Computed values

r²SCAN+rVV10 predicts that K₃PbMg₂Cl₉ [No. 164] has a distance to the next valence band of 0.31 eV. r2SCAN meta-GGA gives YSn [No. 63] a wavelength (dip in reflectance) of 740 nm and a reflectance (dip in reflectance) of 40 %. r2SCAN meta-GGA gives ZrP₂ [No. 129] a mean interband ε2 from 800 to 2500 nm of 15. r2SCAN meta-GGA gives Mg₄PdAu₅ [No. 12] a reflectance (450 nm) of 70 %, a reflectance (550 nm) of 77 %, a reflectance (633 nm) of 79 % and a reflectance (650 nm) of 79 %. r2SCAN meta-GGA predicts that Bi₇Ti₄TaO₂₁ [No. 5] has an electron mass (along b) of 1.0 m_e and an electron mass (along c) of 1.3 m_e. r2SCAN meta-GGA predicts that La₅ZnGa₂ [No. 140] has a mean Bader charge (La) of 0.93 e, a mean Bader charge (Zn) of -1.70 e and a mean Bader charge (Ga) of -1.47 e. r²SCAN+U predicts that YCoO₃ [No. 62] has an elastic constant (C11) of 320 GPa, an elastic constant (C12) of 136 GPa, an elastic constant (C13) of 184 GPa, an elastic constant (C22) of 412 GPa, an elastic constant (C23) of 134 GPa and an elastic constant (C33) of 332 GPa. r2SCAN meta-GGA gives Pb5O4(SO4) [P21/c] a mean Bader basin volume (Pb) of 26.4 Å³, a mean Bader basin volume (S) of 3.7 Å³ and a mean Bader basin volume (O) of 14.9 Å³.